| Formula | Symmetry | Case | Method | Remark | Result |
|---|---|---|---|---|---|
| Pb6S2SeTe3 | C2/m, #12 | - | DFT (r2SCAN) | - | shortest interatomic distance 3.025 Å |
| Sn2PbSrO6 | I-42m, #121 | - | optB88-vdW | - | me* 0.45 m_0 |
| GaTi6N | R-3, #148 | - | PET-MAD-S 1.6 (machine-learned potential) | - | ΔHf -0.6 eV atom⁻¹ |
| VNi14Ge | P4/mmm | neutral Ni vacancy (site 1 of 5), 32-atom cell, from the pure elements | DFT (r2SCAN) | doubtful | E_f 1.3 eV |